r²SCAN gives CoPt3 in Pm-3m (+1.5% uniaxial strain along [110], other dimensions held) a computed bandgap energy of 0.00 eV.

HSE06 gives Hg1 Li2 S3 Se1 Si1 in #9 a computed bandgap energy of 2.56 eV.